r2SCAN+rVV10 run on Ru_4 on clean α-MoO3(010), most stable 3D or vertical isomer (remark: an atom lies within the surface) finished: smallest Ru-Ru separation within the cluster = 2.31 Å, closest contact with a surface O atom = 1.97 Å, Bader net charge on the supported cluster (positive = electron-deficient) = 2.47 e, Hirshfeld net spin population N↑ − N↓ of the cluster = 4.0 Bohr magnetons, cluster adhesion energy referenced to the unrelaxed gas-phase cluster in its supported shape (positive means bound) = 7.11 eV
r2SCAN+rVV10 run on Ru ad-cluster of 3 atoms on Cu(100), most stable 3D or vertical isomer (remark: the heaped form may be barely stable, or a saddle) finished: smallest Ru-Ru separation within the cluster = 2.36 Å, closest contact with a surface Cu atom = 2.50 Å, Bader net charge on the supported cluster (positive = electron-deficient) = -0.01 e, Hirshfeld net spin population N↑ − N↓ of the cluster = 5.8 Bohr magnetons, cluster adhesion energy referenced to the unrelaxed gas-phase cluster in its supported shape (positive means bound) = 6.05 eV
r2SCAN+rVV10 run on Ru_6/1T-HfS2 (monolayer), most stable 3D or vertical isomer finished: smallest Ru-Ru separation within the cluster = 2.48 Å, closest contact with a surface S atom = 2.17 Å, Bader net charge on the supported cluster (positive = electron-deficient) = 0.47 e, Hirshfeld net spin population N↑ − N↓ of the cluster = 2.0 Bohr magnetons, cluster adhesion energy referenced to the unrelaxed gas-phase cluster in its supported shape (positive means bound) = 12.62 eV
r2SCAN+rVV10 run on Ru_3 cluster on H-terminated Si0.5Ge0.5(100)-(2×1) (one H per dimer atom), most stable structure found, including reactions with the surface (remark: may include a change of the surface itself; an atom lies within the surface; it reacts with the surface, and a lower structure may well be missing) finished: smallest Ru-Ru separation within the cluster = 2.50 Å, closest contact with a surface H atom = 1.58 Å, Bader net charge on the supported cluster (positive = electron-deficient) = -1.21 e, Hirshfeld net spin population N↑ − N↓ of the cluster = 0.0 Bohr magnetons, cluster adhesion energy referenced to the unrelaxed gas-phase cluster in its supported shape (positive means bound) = 9.86 eV
r2SCAN+rVV10 run on ruthenium cluster (n = 4) on a monolayer WS2 support, most stable 3D or vertical isomer finished: smallest Ru-Ru separation within the cluster = 2.45 Å, closest contact with a surface S atom = 2.18 Å, Bader net charge on the supported cluster (positive = electron-deficient) = 0.75 e, Hirshfeld net spin population N↑ − N↓ of the cluster = 1.6 Bohr magnetons, cluster adhesion energy referenced to the unrelaxed gas-phase cluster in its supported shape (positive means bound) = 4.76 eV
r2SCAN+rVV10 run on Ru_3/TaC(100) (clean surface), most stable 3D or vertical isomer finished: smallest Ru-Ru separation within the cluster = 2.35 Å, closest contact with a surface C atom = 1.93 Å, Bader net charge on the supported cluster (positive = electron-deficient) = -0.68 e, Hirshfeld net spin population N↑ − N↓ of the cluster = 2.7 Bohr magnetons, cluster adhesion energy referenced to the unrelaxed gas-phase cluster in its supported shape (positive means bound) = 7.62 eV
r2SCAN+rVV10 run on a 4-atom Ru cluster on bare ZrN(100), lowest flat-lying form finished: smallest Ru-Ru separation within the cluster = 2.88 Å, closest contact with a surface N atom = 1.94 Å, Bader net charge on the supported cluster (positive = electron-deficient) = -2.31 e, Hirshfeld net spin population N↑ − N↓ of the cluster = 0.0 Bohr magnetons, cluster adhesion energy referenced to the unrelaxed gas-phase cluster in its supported shape (positive means bound) = 15.90 eV
r2SCAN+rVV10 run on a 6-atom Ru cluster on Ag(111), lowest flat-lying form finished: smallest Ru-Ru separation within the cluster = 2.26 Å, closest contact with a surface Ag atom = 2.62 Å, Bader net charge on the supported cluster (positive = electron-deficient) = 0.10 e, Hirshfeld net spin population N↑ − N↓ of the cluster = 4.4 Bohr magnetons, cluster adhesion energy referenced to the unrelaxed gas-phase cluster in its supported shape (positive means bound) = 9.33 eV